Computed values

[MACE-MPA-0 (machine-learned potential)] intermetallic Nb2Ni2In in P4/mbm, tetragonal (remark: without LO-TO splitting): ω_max(Γ) = 266 cm-1
[r²SCAN] Hf2Al2C in R-3m (remark: without LO-TO splitting): ω_max(Γ) = 615 cm-1
[PBEsol] titanium indium fluoride TiInF6 in R-3m, rhombohedral (remark: without LO-TO splitting): ω_max(Γ) = 604 cm-1
[SevenNet-0 (machine-learned potential)] intermetallic MnPtCoAl in F-43m, cubic (remark: without LO-TO splitting): ω_max(Γ) = 216 cm-1
[PET-MAD-S 1.6 (machine-learned potential)] Ti5Pt3 in P-4m2 (remark: without LO-TO splitting): ω_max(Γ) = 316 cm-1
[PBEsol] niobium cobalt germanide Nb3Co4Ge4 in Immm, orthorhombic (remark: without LO-TO splitting): ω_max(Γ) = 333 cm-1
[rVV10] Sr2SeI2 in R-3m, rhombohedral (remark: without LO-TO splitting): ω_max(Γ) = 162 cm-1
[PBEsol] MgCdSeTe in Pmn2_1, orthorhombic (remark: without LO-TO splitting): ω_max(Γ) = 288 cm-1
[PET-OMat-S (machine-learned potential)] beryllium tin mercury selenide BeSn2HgSe4 in P2/m, monoclinic (remark: without LO-TO splitting): ω_max(Γ) = 410 cm-1
[EAM (force field)] intermetallic FePt3Co12 in P4/mmm, tetragonal (remark: without LO-TO splitting): ω_max(Γ) = 297 cm-1
[SevenNet-0+D3(BJ) (machine-learned potential)] silver rhenium fluoride Ag2ReF6 in P-3m1, trigonal (remark: doubtful: it relaxed to a cell whose proportions differ from the given one's by over 8%; without LO-TO splitting): ω_max(Γ) = 566 cm-1
[MACE-MPA-0 (machine-learned potential)] Hg4Mg4TeSSe6 in Cm, monoclinic (remark: without LO-TO splitting): ω_max(Γ) = 304 cm-1
[MACE-MPA-0 (machine-learned potential)] intermetallic Ta3V3In2 in I4mm, tetragonal (remark: without LO-TO splitting): ω_max(Γ) = 196 cm-1
[PET-OMat-S (machine-learned potential)] LaYAl2 in Amm2 (remark: without LO-TO splitting): ω_max(Γ) = 303 cm-1
[HSE06] AgAl2S4 in P-42m (remark: without LO-TO splitting): ω_max(Γ) = 443 cm-1
[r2SCAN+D3(BJ)] SiH3BrClF in Pnma, orthorhombic (remark: without LO-TO splitting): ω_max(Γ) = 2305 cm-1